compound	symmetry	system	functional	remark	result
TiZrCa₂O₆	Amm2	-	GGA-PBE	doubtful	c-axis length 9.260 Å
Co4GaGe3	R3	+2% biaxial strain in the (11-20) plane	GGA-PBEsol	-	c-axis length 8.171 Å; ρ 8.833 g/cc; average nearest-neighbor distance ⟨dNN⟩ 2.358 Å; shortest center-to-vertex distance in the Ga coordination polyhedron 2.412 Å; maximum distance from Ga to its first-shell neighbors 2.880 Å; εzz (z normal to the (112̄0) plane) -1.627 %